Simulation summary

Calculations on PdPt3Sb2 (C2/m) with r2SCAN yield an EFG asymmetry (Pd) of 0.40.
With r2SCAN, we obtain for AuBa$_4$ (I4$_1$/amd, tetragonal) an EFG asymmetry (Ba) of 0.21, an Au-site V$_{zz}$ of -33.8 ×10²¹ V/m² and an EFG asymmetry (Au) of 0.00.
Calculations on Sc3RuIr2Ge3 (Amm2) with r2SCAN yield an EFG asymmetry (Ru) of 0.23, an Ir-site V$_{zz}$ of 16.4 ×10²¹ V/m² and an EFG asymmetry (Ir) of 0.38.
With r2SCAN, we obtain for Ba12Au6Sn (Im-3) an EFG asymmetry (Ba) of 0.93, an Au-site V$_{zz}$ of 22.8 ×10²¹ V/m² and an EFG asymmetry (Au) of 0.90.
With r2SCAN, we obtain for PtHfSi$_2$ (Cmcm, orthorhombic) an EFG asymmetry (Hf) of 0.87, a Pt-site V$_{zz}$ of -11.4 ×10²¹ V/m² and an EFG asymmetry (Pt) of 0.05.
Calculations on Y2IrGe2 (P4/mbm) with r2SCAN yield an EFG asymmetry (Y) of 0.83, an Ir-site V$_{zz}$ of -1.52 ×10²¹ V/m², an EFG asymmetry (Ir) of 0.00, a size of the Ir NMR quadrupolar coupling C$_Q$ of 30.0 MHz and a maximum iridium nuclear quadrupole resonance (NQR) frequency of 15.0 MHz.
Calculations on ZrPt$_2$Si (Cmcm, orthorhombic) with r2SCAN yield an EFG asymmetry (Si) of 0.26.
Calculations on CuO$_2$F$_2$ (C2/m, monoclinic) with r²SCAN+rVV10 yield an EFG asymmetry (Cu) of 0.15 and an EFG asymmetry (O) of 0.02.